Computed values

r²SCAN run on Rh2Sb on a silicon (111) substrate finished: γ_int = -0.79 J/m^2
r²SCAN+rVV10 run on tantalum (110) bonded to M′-fergusonite-type yttrium tantalate (010) (remark: this method failed a lab check: a work of adhesion's change between two substrates) finished: work of separation W_sep = 1.72 J/m^2, work of adhesion (limited to the metal's work of cohesion) = 1.72 J/m^2, wetting angle θ = 113 °
r²SCAN+rVV10 run on tetragonal yttrium disilicide (001)/gallium phosphide (110) junction finished: shortest film–substrate distance = 2.25 Å, interfacial dipole energy = -0.30 eV
r²SCAN+rVV10 run on P63/mmc AuSn(0001) on P-3m1 Sb2Te(0001) finished: work of separation W_sep = 1.32 J/m^2, shortest film–substrate distance = 2.87 Å, work function difference (film minus the substrate) = 0.33 eV
r²SCAN run on PtSi(110)/Si(111) interface with Sn substituted for Si, sheet concentration of 0.65×10¹⁴ atoms/cm² (remark: an idealized interface; this method failed its lab check) finished: interfacial segregation energy (Si bulk reference) = -0.89 eV, E(solute at interface) − E(solute in bulk PtSi) = -1.13 eV, Schottky barrier height change for electrons relative to the clean interface = -0.01 eV
r²SCAN+rVV10 with HSE06 band edges run on molybdenum (110) bonded to boron nitride (0001) (layered boron nitride type) finished: n-type SBH = 2.82 eV
r²SCAN+rVV10 with HSE06 band edges run on silicon (100)/SrP (10-10) junction finished: valence band lineup (film measured from the substrate) = -0.22 eV, conduction band lineup (film measured from the substrate) = -0.24 eV
r²SCAN+rVV10 run on dimolybdenum carbide (010)/LiAlSi (110) junction finished: shortest film–substrate distance = 1.95 Å, interfacial dipole energy = 0.78 eV